Computed values

When MnTiI2Cl2 (space group C2/c) is calculated with r2SCAN+U+rVV10, the density is 4.05 g/cm^3 and the energy above the lowest-energy combination of other phases is 31 meV atom⁻¹.